Compound & System & Method & Remark & Result \\
\hline
decomposition of surface-bound CHCH(O)CHC to surface-bound CCHCH(C)O and hydrogen adatom on Ir(111) & - & RPBE//rev-vdW-DF2 & not checked against measurements & ΔE of reaction with adsorbates at infinite separation 0.04 eV \\
the reaction SiH2Cl* → SiHCl* + H* on Si-terminated tetragonal WSi2(112) & - & rev-vdW-DF2 & not checked against measurements & ΔE of reaction with adsorbates at infinite separation -0.41 eV \\
reaction NiCp(NO)* → Ni(Cp)* + NO* on Ni/Si-terminated NiSi(010) (axes b < a < c) & - & optB88-vdW//rev-vdW-DF2 & this method puts whole depositions too far uphill & ΔE of reaction with adsorbates at infinite separation -0.61 eV \\
amorphous HfSiO$_4$ network & reaction Si-O + H2O → Si-OH + H-O of one molecule with one Si-O bond, at one 1.65 Å bond picked for a low transition state, with the attacked Si bonded to 4 O, and the leaving O to 1 Si and 2 Hf at angles of 102° and 127° to the bond & PBE0-D3(BJ) on r2SCAN+rVV10 geometries & the same calculation in r2SCAN+rVV10 missed its lab check on reaction energies; a learned potential made the glass; other bonds change too; the search is unsure in glasses with a metal; the attacked bond doesn't fully break & ΔE$_r$ with respect to the isolated gas molecule and the empty glass host (exothermic if < 0) -0.68 eV \\
bond scission in (CH3)2NNH2* to give N(CH3)2* and NH2* on a β-Mo2N(001) slab terminated by Mo and N atoms & - & optB88-vdW//rev-vdW-DF2 & not checked against measurements & ΔE of reaction with adsorbates at infinite separation -1.86 eV \\
SiOCH model surface of methylated a-SiO$_2$ (2.8 Si-CH$_3$/nm², 1.4 OH/nm²) & reaction [C3H8Si]H* + RuO4 → [C3H8Si]ORuO2(OH)* at a full inhibitor layer of (dimethylamino)trimethylsilane (bound by SiMe3(NMe2) + H* → SiC3H9* + C2H7N; 0.7 per nm²), 1.45 nm² cell & rev-vdW-DF2//r2SCAN+rVV10 & not checked against measurements; one patch of a glass that a learned potential made; the slab may have a lower form & reaction energy to the adsorbed products, relative to the separated reactants -0.58 eV \\
the reaction CH3C* → CH2C* + H* on Si-terminated tetragonal MoSi2(112) & - & optB88-vdW//rev-vdW-DF2 & not checked against measurements; the surface itself rearranges & ΔE of reaction with adsorbates at infinite separation 0.14 eV \\
Si(100)-(2×1), with one H on each dimer atom & etch step F2(g) → F (on a further Si) + F (on its neighbour Si), with the surface's Si-Si and Si-Si parted (the first reaction of F2 near the Si-Si back bond of (*Si)2(*SiH)SiH), 1.18 nm² cell & rev-vdW-DF2//r2SCAN+rVV10 & not checked against measurements & energy of the product relative to the separated reactants -5.81 eV \\